* Sr4CaAl9 [R-3m], neutral O interstitial defect, relative to the pure elements, supercell of 28 atoms: SCAN+rVV10 (remark: doubtful: it includes the strain energy of another functional's geometry) formation energy E_f -4.89 eV
* BaLaPt8B2 [P6/mmm], neutral Pt vacancy (6-fold site), 36-atom cell, from the pure elements: r²SCAN formation energy E_f 0.50 eV
* GeSiC2 [R3m], neutral Si vacancy defect, relative to the pure elements, supercell of 28 atoms: r2SCAN+D3(BJ) formation energy E_f 4.27 eV
* CaY6Se8 [Fm-3m], neutral B interstitial, 60-atom cell, from the pure elements: SG4 (remark: doubtful: it includes the strain energy of another functional's geometry) formation energy E_f 2.16 eV
* NbIrCo4 [F-43m], neutral Ir vacancy, 24-atom cell, from the pure elements: PBEsol formation energy E_f 3.14 eV
* PdAuO2 [P63/mmc], neutral Pd-on-Au antisite, 32-atom cell, from the pure elements: PBEsol formation energy E_f -0.34 eV
* Y3Co3In [Cmcm], neutral Co on the In site, relative to the pure elements, supercell of 42 atoms: PET-OMat-S (machine-learned potential) formation energy E_f 0.94 eV
* Hf3Ta4C7 [P1], neutral C vacancy defect (site 5 of 7), relative to the pure elements, supercell of 42 atoms: PET-MAD-S 1.6 (machine-learned potential) formation energy E_f 1.70 eV